Calculated properties

formula & system & method & remark & result \\
\hline
gaseous CMe & name: methylcarbon & binary-encounter-Bethe (BEB) theory on G0W0 levels//ωB97X-D3(BJ) & this method missed its lab check & peak total electron-impact ionization cross section 5.27 Å² \\
reconstructed NH$_2$-bearing α-cristobalite SiO$_2$(101) carrying 2.5 adsorbed HF per nm² & lateral cell area of 1.63 nm² & r2SCAN+rVV10 & the surface is metastable, as it has a lower form & number of broken back bonds in the cell 0 \\